Formula & Symmetry & System & Theory & Remark & Result \\
\hline
third transition state in the aqueous oxidation of the Ge-Si bond of Ge(OH)3-SiH3 (a cluster model of SiGe) by H2O2 with NH3 & - & 3 further explicit waters, etchant at 1 mol/L, its parts already together, multistep oxidation; at this point: Ge-O forms, O-O breaks and 2 H transfers & B3LYP-D4/C-PCM & - & Ge-Si distance (bond to the leaving group) 2.942 Å; magnitude of the imaginary frequency 420 cm-1; Ge-O distance (forming bond) 2.464 Å; angle between the forming bond and the bond to the leaving group 35 degrees \\
zinc-blende ZnS & - & interstitial hydrogen atom (Hᵢ), charge +1, C3v symmetry & PBEsol at r2SCAN's lattice & - & bond length H-S (at the defect, 64-site cell, one k-point) 1.362 Å \\
amorphous InGaZnO_x (In/Ga/Zn molar ratio 1/4/1) & - & O atom (bonded to 3 Ga; 3.02 Å from the defect) at an O vacancy holding two H (charge 0; as two H on metals; the missing O was bonded to 1 In, 1 Ga and 1 Zn; nearest metals Ga at 1.7 Å, Zn at 2.1 Å, In at 2.3 Å, Ga at 3.3 Å and Ga at 3.7 Å) & r2SCAN & such values missed their lab check; a learned potential made the glass & quadrupole coupling C_Q of ¹⁷O 4.76 MHz; field-gradient asymmetry η 0.34 \\
polar orthorhombic hafnium oxide & Pca2₁, No. 29 & complex formed by a substitutional yttrium impurity at the hafnium site and a substitutional tantalum impurity at the hafnium site (YHf–TaHf), charge -1, spin 1/2, about C1 symmetry, nucleus: Hf with 7 O at 1.99 to 2.25 Å, 3.93 Å from the atom with the most spin & HSE06 & hardly checked against measurements for such a metal; the electron may be partly the host's own; the isotropic part lacks core polarization & principal ¹⁷⁷Hf hyperfine value (smallest in size) 7.24 MHz; principal ¹⁷⁷Hf hyperfine value (middle in size) 7.35 MHz; principal ¹⁷⁷Hf hyperfine value (largest in size) 8.85 MHz \\
wurtzite aluminum nitride & P6₃mc, No. 186 & complex formed by a substitutional titanium impurity at the aluminum site and a substitutional beryllium impurity at the aluminum site (TiAl–BeAl), in its lowest form at each charge & DD-r2SCAN & its two charges lie on unlike sites or axes; not checked against measurements & transition level above valence band (+1/0) 0.93 eV; pressure coefficient of the transition level's height above the valence band (+1/0) -18 meV/GPa; pressure coefficient of the transition level's depth below the conduction band (+1/0) 62 meV/GPa \\
interstitial H in amorphous In-Ga-Sn-Zn oxide (In:Ga:Sn:Zn = 2:1:1:2) & - & 145-atom sample no. 5, Fermi level at the conduction band minimum, against ½H2 & r2SCAN & a learned potential made the glass; the activation energy is too high, to judge by measurements on In-Ga-Zn oxides & lowest formation energy plus long-range migration barrier (charge +1) -0.15 eV \\
ordered Ga₀.₅Al₀.₅Sb & P4̄m2, No. 115 & interstitial titanium atom (Tiᵢ), an ordered alloy, in the growth that favours it most, with chemical potentials relative to the elements of -1.04 eV for Ti & r2SCAN+rVV10 with HSE06 band edges & a lower state may be missing; the defect may not keep this charge in a larger cell; not checked against measurements & formation energy with Fermi level at valence band top (charge +3) 1.73 eV \\
gas-phase ion-pair formation e⁻ + CoF(iPr-amd) → CoF⁻ + iPr-amd⁺ (rearranged) + e⁻ & - & iPr-amd: N,N'-diisopropylacetamidinato & B2GP-PLYP-D3(BJ)//ωB97X-D3(BJ) & not checked against measurements & thermochemical threshold energy at 0 K 8.22 eV \\
AlAs (001) (clean, c(4x4) beta reconstruction) & - & reaction H2(g) → H* + H* (dissociative adsorption) at the two atoms of one dimer (bare As and bare As), the dimer is the middle one of its block, 1.28 nm² cell & RPBE//r2SCAN+rVV10 & r2SCAN+rVV10 missed its lab check on barriers & activation barrier (from the adsorbed state) 2.20 eV; transition-state energy (relative to the separated reactants) 2.23 eV \\
amorphous In-Ga mixed oxide with a molar In-to-Ga ratio of 1:2 & - & O atom (bonded to 2 In and 1 Ga; 1.59 Å from the defect) at interstitial H (charge +1; as a hydroxyl; nearest metals In at 2.5 Å, In at 2.5 Å, In at 2.7 Å, Ga at 2.7 Å and Ga at 2.7 Å) & r2SCAN & not checked against measurements; a learned potential made the glass; without the cell's charged background, about 0.2 eV higher per unit of positive charge; with the core hole its sign may differ & initial-state O 1s binding-energy shift (relative to its element's mean in the defect-free film) 0.19 eV; initial-state O 1s binding-energy shift (relative to the same atom without the defect) 0.61 eV \\
regular Si-O bond near the interface of Al₂O₃ on Si(001) & - & 0.0 Å into the Si from interface 1, the upper (001) face of Si against Al2O3, total charge 0, reaction: Si-O + HF → Si-F + H-O & r2SCAN+rVV10 + transition-state theory with a kT/h prefactor & one path at one site in one model; not checked against measurements & log10 of the zero-point-corrected forward rate per second (at 125 °C) -15.9; log10 of the zero-point-corrected forward rate per second (at 400 °C) -3.9; log10 of the zero-point-corrected reverse rate per second (at 125 °C) 1.6; log10 of the zero-point-corrected reverse rate per second (at 400 °C) 6.4 \\
Rh(111) (clean surface) & - & ordered monolayer of the phosphonic acid C6H7O3P (R-PO(OH)2 → RPO3H* + ½ H2, R = phenyl), 3.22 molecules per nm², 1 per cell & rev-vdW-DF2 & this kind of calculation missed its lab check & monolayer thickness (from the uncoated surface's top atom to the molecules', not counting H) 6.9 Å \\
rock-salt SrO supercell with 2 of its 16 Sr atoms replaced by Mg & - & one quasi-random cell, stress-free, space group Cm & r2SCAN+rVV10 & not checked against measurements & share of O in the valence band edge 0.94; share of Sr in the valence band edge 0.06; share of Sr in the conduction band edge 0.97 \\
an extra Rh atom in amorphous HfAl2O5 & - & charge +1, Fermi level at mid-gap, mean over cells' lowest sites & r2SCAN+rVV10 on r2SCAN geometries & not checked against measurements; a learned potential made the glass; the glass settled further in some cells & solution energy (against bulk Rh) 2.07 eV; solution energy (against a free Rh atom) -3.72 eV \\
SiO₂(101) surface (α-cristobalite) bearing 4.9 OH/nm² as single silanols & - & reaction O-Ni(acac)* + H2O → O-Ni(OH)* + Hacac (co-reactant's ligand exchange; following O-H* + Ni(acac)2 → O-Ni(acac)* + Hacac; the grafted Ni is bonded to one O and one OH of the surface), 1.63 nm² cell & rev-vdW-DF2//r2SCAN+rVV10 & not checked against measurements; its electronic state is in doubt & reaction energy (from the separated reactants to the adsorbed products, before desorption) 0.27 eV; desorption energy of the gaseous product 1.13 eV \\
Zn diffusion along the Σ = 5 symmetrical [001] tilt boundary on the (210) plane in body-centred cubic Mo & - & - & r2SCAN & this method missed its lab check; may depend on the cell's width & activation energy including any defect formation (along [001]) 2.59 eV; activation energy including any defect formation (along [1-20]) 3.35 eV; activation energy in the easiest direction minus the bulk's -1.76 eV; activation energy in the easiest direction minus the bulk's, plus the segregation energy -2.39 eV \\